RPBE//rev-vdW-DF2 gives Hf(CH2)(CH3) on the mixed hafnium/nitrogen-terminated HfN (100) surface (remark: the same calculation in rev-vdW-DF2 missed its lab check) a formation energy (reference species: Hf(s), CH4(g), H2(g)) of 2.00 eV.

transition-state theory on optB88-vdW//r2SCAN+rVV10 predicts that the reaction ZrCp(NMe2)3 → Zr(C5H5)(NMe2)2* + NMe2* (ZrCp(NMe2)3 = (cyclopentadienyl)tris(dimethylamido)zirconium) on amorphous HfO2 with 6.7 OH per 100 Å² of surface (1.19 nm² slab cell, gas phase at 10 Pa) (remark: r2SCAN+rVV10 missed its lab check on sticking probabilities; a lower path may exist; includes a rearrangement of the surface; one patch of a glass that a learned potential made; the saddle may be that of another motion; with estimated vibrations) has a common logarithm of the forward reaction rate coefficient (per second, from the adsorbed state) at 250 °C of -1.0.

rev-vdW-DF2 predicts that the reaction CoCp(CO)2* → Co(cyclo[CCHCHCHCH])(CO)2* + H* on Al/Co-terminated CoAl(110) (remark: this method puts whole depositions too far uphill; the program warned about an electronic state) has a reaction energy with each species adsorbed separately of -0.42 eV.

PBEsol ΔSCF on r2SCAN+rVV10 geometries gives a surface O atom (bonded to Si, and to Hf of the adsorbate; level with the adsorbate-free surface's top heavy atom) beside the adsorbed product of the step O-H* + HfCl4 → O-HfCl3* + HCl on OH/4H-SiC(0001) (1 OH on every top-layer Si) (1.02 nm⁻² coverage) (remark: its lab check passed, but had no case like this; an idealized termination; the product may have lower forms) an O 1s binding energy (referenced to the vacuum level of the adsorbate-free surface, calibrated to one measured line) of 535.35 eV.

rev-vdW-DF2 predicts that an ordered monolayer of the thiol C2H6S (R-SH → RS* + ½ H2, R = ethyl) on clean gold (111) surface (remark: this kind of calculation missed its lab check; without the metal adatoms that real thiolates bind; without the herringbone reconstruction) has a surface coverage that minimizes the energy per molecule (out of 3.92, 4.58 and 5.49) of 4.58 molecules/nm².

DD-RSH-CAM predicts that interstitial Mo in ZrO2 in P42/nmc (remark: this charge state isn't settled) has a closest molybdenum–oxygen distance, charge state +6 of 1.80 Å, a closest molybdenum–oxygen distance, charge state +5 of 1.87 Å, a closest molybdenum–oxygen distance, charge state +4 of 2.09 Å, a closest molybdenum–oxygen distance, charge state +3 of 2.07 Å and a closest molybdenum–oxygen distance, charge state +2 of 2.10 Å.

RPBE//r2SCAN+rVV10 gives an inhibitor layer of 3-hexyne (bound by hexyne → C6H9* + ½ H2) on pristine Cu(111) (A = 1.48 nm² per cell) (remark: r2SCAN+rVV10 missed its lab check on layers' densities and losses) a differential adsorption reaction energy per molecule, 0 → 0.7 molecules/nm² (negative = exothermic) of 0.91 eV, a differential adsorption reaction energy per molecule, 0.7 → 1.3 molecules/nm² (negative = exothermic) of 1.15 eV, a differential adsorption reaction energy per molecule, 1.3 → 2 molecules/nm² (negative = exothermic) of 1.15 eV, a differential adsorption reaction energy per molecule, 2 → 2.7 molecules/nm² (negative = exothermic) of 1.93 eV and a differential adsorption reaction energy per molecule, 2.7 → 3.4 molecules/nm² (negative = exothermic) of 2.33 eV.

transition-state theory on optB88-vdW//r2SCAN+rVV10 gives tetrakis(dimethylamido)titanium adsorbed on a full inhibitor layer of (dimethylamino)trimethylsilane (bound by SiMe3(NMe2) + H* → SiC3H9* + C2H7N; 3.4 per nm²) on amorphous TiO2 with 4.1 OH per nm² (1.46 nm² cell) (remark: not checked against measurements; one patch of a glass that a learned potential made; with estimated vibrations) a common logarithm of k_des in s⁻¹ for the molecularly adsorbed species leaving intact at 150 °C of 9.4, a common logarithm of k_des in s⁻¹ for the molecularly adsorbed species leaving intact at 250 °C of 11.2 and a common logarithm of k_des in s⁻¹ for the molecularly adsorbed species leaving intact at 350 °C of 12.4.

PBEsol + transition-state theory with r2SCAN vibrations gives LiAl3 in Pm-3m (0.2 at% Al above stoichiometry) (remark: the same calculation in r2SCAN missed its lab check on diffusion in compounds; a lower path may exist) an Arrhenius activation energy of the mass-transport diffusion coefficient of complete formula units (not a tracer coefficient) at 300 °C of 1.73 eV, a log10[Df.u. (cm² s⁻¹)] for net mass transport of complete formula units, not tracer diffusion, at 100 °C of -24.0, a log10[Df.u. (cm² s⁻¹)] for net mass transport of complete formula units, not tracer diffusion, at 300 °C of -15.9 and a log10[Df.u. (cm² s⁻¹)] for net mass transport of complete formula units, not tracer diffusion, at 400 °C of -13.7.

r2SCAN+rVV10 predicts that the reaction [C5H13O2Si]* + Mo(cht)(CO)3 → [C5H13O2Si]Mo(cht)(CO)2* + CO (Mo(cht)(CO)3 = tricarbonyl(cycloheptatriene)molybdenum) at a full inhibitor layer of trimethoxy(propyl)silane (bound by Si(nPr)(OMe)3 + H* → SiC5H13O2* + CH4O; 2.8 per nm²) on amorphous SiO2 with 4.1 OH per 100 Å² of surface (A = 1.45 nm² per cell) (remark: not checked against measurements; one patch of a glass that a learned potential made; the slab has a lower form) has a final-state energy with products adsorbed, relative to reactants at infinite separation of 1.16 eV and an E(separated products) − E(separated reactants) of 1.33 eV.

DFT-r2SCAN gives an extra Cu atom in amorphous In2O3 (charge +1, mean over cells' lowest sites) (remark: this method missed its lab check; a learned potential made the glass; charge or spin leaves the guest in some cells) a nearest-neighbor distance of Cu of 1.81 Å.

r2SCAN+rVV10 gives brookite TiO2 with 1 Al for Ti and 1 Sb for Ti in 16 formula units (minimum-energy configuration among those examined, at zero applied stress) (remark: this method missed its lab check; these methods wrongly put other TiO2 phases below rutile; the brookite cell's phonons weren't tested) a relative energy (rutile = 0) of 10.0 meV per formula unit.